Calculated properties

- ordered W0.75Mo0.25SeS in P-6m2, #187, electrons in the conduction band: r2SCAN+SOC (remark: The undoped crystal's own electrons and holes change the coefficient by 10 μV/K or more up to 10¹⁹ per cm³ at 900 K, and the second set's often at heavier doping and lower temperature too. Those values hang on the gap, and on giving electrons and holes the same relaxation time. r2SCAN usually makes a gap too narrow. HSE06 gives these bands a gap of 0.95 eV) highest power factor over relaxation time (with a coefficient of at least 100 microvolt per K, 600 K) 22 ×10¹⁰ W/(m K² s)